{"formula": "SrRu2O4", "sg": "Pnma", "xc": "DFT-r2SCAN", "largest atomic moment [μB]": 0.53, "magnetisation [T]": 0.00, "lead of parallel spins over the best other order [meV per magnetic atom]": -3}
{"formula": "Ca2Au2O3", "sg": "Pmm2", "xc": "DFT-r2SCAN", "remark": "the magnetic order is undecided", "largest atomic moment [μB]": 0.12, "magnetisation [T]": 0.00, "size of the spin polarisation at Fermi level [%]": 20}